DFT results

Ba2Au4In3Sb [P-4m2, #115], v_Au[0] (site 1 of 3), 30-atom supercell, referenced to the pure elements
functional: r²SCAN
defect formation energy: 0.76 eV

K3LiIrO4 [C2/c, #15], v_K[0] (9-fold site), 36-atom supercell, referenced to the pure elements
functional: PET-OMat-S+D3(BJ) (machine-learned potential)
defect formation energy: 2.30 eV